adsorbate-free amorphous Al₂O₃, tricarbonyl(2,3-dimethylbutadiene)ruthenium adsorbed, surface cell area 1.11 nm² by r²SCAN+rVV10 (remark: one patch of a glass that a learned potential made) => shortest adsorbate–surface O–Al distance (O of the adsorbate, Al of the surface) 2.09 angstrom, net molecular charge in the adsorbed state (Bader partitioning) -0.04 e